Calculations on Rb2AgBiBr6 [P4/mmm] with LDA yield a volume of 34.3 Å³ per atom.

With GGA-PBE, we obtain for a (101)-oriented surface of AuTl2 [I4/mcm] (8.9 Å thick film) (remark: doubtful: it includes the strain energy of another functional's geometry) a surface energy of 0.35 J/m².

Calculations on oxygen incorporated on the carbon sublattice (site 1 of 4) in HfTa4NbC6 [P2/m] (1/12 substitution) with GGA-PBEsol yield a lattice constant a of 5.484 Å, a lattice constant b of 3.165 Å, a lattice constant c of 7.732 Å, a mean distance from the doped site to its 6 nearest neighbours of 2.337 Å and a change in volume per atom of 0.293 %.

Calculations on neutral germanium on the silicon site in GeSiO4 [Cmmm] (supercell size: 48 atoms) with HSE06@PBE yield a theoretical widest gap near the Fermi level of 4.571 eV and a theoretical gap between filled and empty levels of 4.571 eV.

Calculations on Ge2SbAlSe5 [P3m1] with r²SCAN (remark: doubtful: it includes the strain energy of another functional's geometry) yield a formation energy of -0.37 eV per atom.

With GGA-PBE, we obtain for a (010)-oriented surface of LuTaO4 [Pc] (5.1 Å thick film) an ionization energy of 7.47 eV.

With LDA, we obtain for a (11-20)-oriented surface of YAlN2 [R-3m] (6.4 Å thick film) an electron affinity of 2.22 eV.

With LDA, we obtain for a (11-20)-oriented surface of Pb5S3Te2 [R-3m] (6.5 Å thick film) a work function of 4.55 eV.

With GGA-PBE, we obtain for a (100)-oriented surface of AlGa2N3 [Imm2] (6.3 Å thick film) an ionization energy of 5.72 eV.

Calculations on Al2ScGaN4 [Cm] with GGA-PBEsol yield a hole mass (harmonic mean over directions) of 0.682 m_e, a shear modulus (Hill average) of 154.0 GPa, a Young's modulus (Hill average) of 378.7 GPa, a highest zone-centre vibration of the computed cell of 708.6 cm⁻¹, a Poisson's ratio (Hill average) of 0.230 and a longitudinal speed of sound in a polycrystal of 9.371 km/s.

With GGA-PBE, we obtain for a neutral Zr interstitial in HfZr3O8 [I-42m] (24-atom cell) a largest shift of a host atom of 0.238 Å.

With AM05, we obtain for the neutral potassium vacancy in K2TaNbO6 [Fm-3m] (supercell size: 40 atoms) (remark: doubtful) a net spin moment of the cell of 0.001 μB and a largest spin moment on one atom of 0.000 μB.